Crystal & Symmetry & System & Functional & Remark & Result \\
\hline
orthorhombic trinickel boride (Ni$_3$B) & #62 & (201) slab, non-spin-polarized & r2SCAN & - & work function 5.05 eV \\
hexagonal Zr$_5$Sn$_3$O & #193 & - & r2SCAN & - & H adsorption energy (r2SCAN) -1.22 eV \\
tetragonal ZnBe$_3$Se$_4$ & #121 & - & r²SCAN+rVV10 & - & D$_{calc}$ 4.61 g/cc; formation energy with respect to competing phases 13 meV atom⁻¹; energy of cohesion 3.91 eV atom⁻¹ \\
monoclinic AgGaTeSe & #9 & - & r2SCAN & - & heat of formation -0.43 eV atom⁻¹ \\
monoclinic Zr$_6$ON$_5$ & #12 & - & r²SCANh & - & calculated bandgap 0.00 eV \\
orthorhombic Ba$_3$In$_3$Al$_2$ & #63 & (010) slab & r2SCAN & - & molecular CH$_4$ adsorption energy (DFT, r2SCAN) -0.11 eV \\
orthorhombic ThMn$_3$Al$_2$ & #65 & (010) slab & r2SCAN & on the ThMn side of (010), next to Mn and Th & r2SCAN N$_2$* dissociation barrier 0.85 eV; E$_{FS}$(N$_2$ dissociation, adjacent fragments, r²SCAN) -5.01 eV \\
monoclinic lithium beryllium silicate (Li$_2$BeSiO$_4$) & #7 & - & G0W0@r²SCAN & - & calculated lowest direct energy gap at the G0W0 level including spin–orbit interaction 10.12 eV; calculated G₀W₀+SOC gap difference E$_g$(direct) − E$_g$(fundamental) 0.30 eV \\